DFT results

1. orthorhombic Re4PmSi2 (space group Cmmm, orthorhombic): r2SCAN calculated density 13.25 g/cm3, decomposition energy (negative if stable) 19 meV/atom, DOS at EF 0.67 per eV per atom
2. wurtzite-derived Mg2PN3: PBE calculated density 3.04 g/cm3, decomposition energy (negative if stable) -390 meV/atom, cohesive energy per atom 4.63 eV atom⁻¹
3. Y3S2F2 (space group R-3m): r²SCAN+rVV10 calculated density 4.92 g/cm3, cohesive energy per atom 5.88 eV atom⁻¹, DOS at EF 0.531 per eV per atom
4. cubic PdPbCs2Cl6 (space group Fm-3m, cubic): r²SCAN+rVV10 calculated density 4.43 g/cm3, decomposition energy (negative if stable) 19 meV/atom, cohesive energy per atom 3.31 eV atom⁻¹
5. rhombohedral GaBe3Mn2 (space group R-3m, rhombohedral): r2SCAN calculated density 5.31 g/cm3, decomposition energy (negative if stable) 52 meV/atom, cohesive energy per atom 3.62 eV atom⁻¹, DOS at EF 0.28 per eV per atom
6. tetragonal RhCuTe (space group P4/nmm, tetragonal): r²SCAN+rVV10 calculated density 9.89 g/cm3, cohesive energy per atom 4.18 eV atom⁻¹, DOS at EF 0.549 per eV per atom
7. triclinic GeH3AsO6 (space group P1, triclinic): r²SCAN+rVV10 calculated density 4.25 g/cm3, decomposition energy (negative if stable) 26 meV/atom, cohesive energy per atom 4.18 eV atom⁻¹
8. AgNiF6 (space group P-1): PBE calculated density 4.38 g/cm3, decomposition energy (negative if stable) -24 meV/atom, cohesive energy per atom 3.11 eV atom⁻¹, DOS at EF 0.40 per eV per atom
9. rhombohedral SnP2Se6 (space group R3, rhombohedral): optB86b-vdW calculated density 4.69 g/cm3, decomposition energy (negative if stable) 3 meV/atom
10. Pb2FeTaO6 (space group P4/mmm): r²SCAN+U calculated density 9.53 g/cm3
11. tetragonal In3AuBa (space group I4mm, tetragonal): r2SCAN calculated density 8.09 g/cm3, decomposition energy (negative if stable) -30 meV/atom, cohesive energy per atom 3.15 eV atom⁻¹, DOS at EF 0.39 per eV per atom
12. orthorhombic GaCsO2 (space group Cmce, orthorhombic): r2SCAN calculated density 5.06 g/cm3, decomposition energy (negative if stable) -134 meV/atom, cohesive energy per atom 4.30 eV atom⁻¹
13. LiCa3 (space group P4/mmm): r2SCAN calculated density 1.40 g/cm3, cohesive energy per atom 1.95 eV atom⁻¹, DOS at EF 1.06 per eV per atom
14. tetragonal Be2NiCo (space group P4/mmm, tetragonal): PBE calculated density 6.42 g/cm3, decomposition energy (negative if stable) -26 meV/atom, cohesive energy per atom 4.72 eV atom⁻¹, DOS at EF 0.53 per eV per atom
15. tetragonal ScCsF4 (space group P4/mmm, tetragonal): r2SCAN calculated density 3.78 g/cm3, cohesive energy per atom 5.26 eV atom⁻¹
16. orthorhombic SiNH5I2 (space group Pmn21, orthorhombic): r²SCAN+D4 calculated density 2.76 g/cm3, decomposition energy (negative if stable) 63 meV/atom
17. orthorhombic LaF3 (space group Pnma, orthorhombic): PBE calculated density 5.53 g/cm3, cohesive energy per atom 6.07 eV atom⁻¹ [measured: LaF3 (P-3c1): density = 5.9 g/cm³ (293 K), cohesive energy = 6.13 eV per atom (heats of formation)]
18. (H3O)Cl·H2O (space group Cm), no spin: optB86b-vdW calculated density 1.56 g/cm3 [measured: HCl(H2O)2 (solid, P21/c): density = 1.46 g/cm³]
19. monoclinic PtNaRbC2 (space group P21/m, monoclinic): r²SCAN+rVV10 calculated density 5.05 g/cm3, decomposition energy (negative if stable) 50 meV/atom, cohesive energy per atom 4.79 eV atom⁻¹
20. tetragonal CrNiLiF6 (space group P42nm, tetragonal): PBE calculated density 3.86 g/cm3, cohesive energy per atom 4.36 eV atom⁻¹
21. tetragonal IrV5Si2 (space group P-4m2, tetragonal): r2SCAN calculated density 8.17 g/cm3, decomposition energy (negative if stable) -21 meV/atom, cohesive energy per atom 5.63 eV atom⁻¹, DOS at EF 0.64 per eV per atom
22. Cs2CuPaS4 (space group Fddd): r²SCAN+rVV10 calculated density 4.28 g/cm3, decomposition energy (negative if stable) 204 meV/atom, cohesive energy per atom 4.39 eV atom⁻¹
23. monoclinic AuCs2ICl6 (space group C2/m, monoclinic): r²SCAN+rVV10 calculated density 3.96 g/cm3, cohesive energy per atom 2.75 eV atom⁻¹
24. orthorhombic PtMg2 (space group Fddd, orthorhombic): PBE calculated density 7.04 g/cm3, decomposition energy (negative if stable) 8 meV/atom, cohesive energy per atom 3.54 eV atom⁻¹, DOS at EF 0.35 per eV per atom
25. K2Ca2Ir2O9 (space group C2): r2SCAN calculated density 5.78 g/cm3, decomposition energy (negative if stable) 34 meV/atom, cohesive energy per atom 4.75 eV atom⁻¹
26. cubic Yb3BaO4 (space group Pm-3m, cubic): r2SCAN calculated density 9.46 g/cm3, decomposition energy (negative if stable) 208 meV/atom, cohesive energy per atom 5.30 eV atom⁻¹
27. GdPtSn (space group Pnma): r2SCAN calculated density 11.73 g/cm3, decomposition energy (negative if stable) 14 meV/atom, cohesive energy per atom 5.44 eV atom⁻¹, DOS at EF 0.43 per eV per atom
28. orthorhombic HgCs2Se2 (space group Pbam, orthorhombic): PBE calculated density 4.75 g/cm3, decomposition energy (negative if stable) -68 meV/atom, cohesive energy per atom 2.27 eV atom⁻¹
29. Hf3N4 (space group P63/m): PBE calculated density 8.27 g/cm3, decomposition energy (negative if stable) 110 meV/atom, cohesive energy per atom 7.24 eV atom⁻¹ [measured: Hf3N4 (cubic (c-Hf3N4), I-43d): density = 13.06 g/cm³]
30. rhombohedral Y8P3I8 (space group R-3m, rhombohedral): PBE calculated density 4.54 g/cm3, decomposition energy (negative if stable) 17 meV/atom, cohesive energy per atom 4.29 eV atom⁻¹, DOS at EF 0.32 per eV per atom
31. rhombohedral Fe2CsO3Cl (space group R3m, rhombohedral): PBE calculated density 2.84 g/cm3, cohesive energy per atom 4.22 eV atom⁻¹
32. cubic Ir3TaB (space group Pm-3m, cubic): r2SCAN calculated density 18.41 g/cm3, cohesive energy per atom 7.22 eV atom⁻¹, DOS at EF 0.84 per eV per atom